Computed values

| compound | space group | case | functional | remark | result |
|---|---|---|---|---|---|
| HfTiC2 | No. 166 | (11-20) slab, t_film = 4.7 Å | PET-MAD-S 1.6 (machine-learned potential) | - | E_surf 3.99 J/m^2 |
| Ba2SrCdGe4Si | No. 8 | - | DFT-PBEsol | - | average nearest-neighbor distance around Sr (CN = 6) 3.317 Å; average nearest-neighbor distance around Ba (CN = 6) 3.348 Å |
| SeS | No. 123 | (001) slab, t_film = 13.7 Å | vdW-DF2 | - | N(E) within ~0.2 eV of EF 0.421 states/eV per atom |
| wurtzite ZnS | No. 186 | neutral zinc vacancy, supercell size: 36 atoms | DFT-PBEsol | doubtful | net spin magnetisation per cell 0.134 μ_B; largest local magnetic moment (spin contribution) 0.021 μ_B |